According to SevenNet-0 (machine-learned potential), ordered In₀.₂₅Al₀.₇₅N [R3m, no. 160] has a volume of 12 Å³/atom.